DFT results

| Compound | Space group | Case | Functional | Volume [Å³ per atom] |
|---|---|---|---|---|
| Rb2AcYTe3S | Pm | - | TM | 37.1 |
| Ta-Rh compound TaRh2 | No. 63 | (010) in-plane biaxial strain of -3.6% | DFT-LDA | 14.1 |
| Hf2ZrWN4 | P3m1 | - | mBEEF | 11.1 |
| Mg4AuCu3 | P4/mmm | - | r²SCAN+SOC | 15.7 |
| Si3N | No. 182 | - | MACE-MPA-0 (machine-learned potential) | 12.4 |
| lanthanum nickel germanide (LaNi4Ge) | No. 65 | - | HSE | 14.5 |
| scandium indium aluminum nitride (ScInAl2N4) | No. 115 | at 15 GPa | DFT-LDA | 11.4 |
| ScSF | No. 129 | - | r²SCAN+D3(BJ)-ATM+SOC | 13.6 |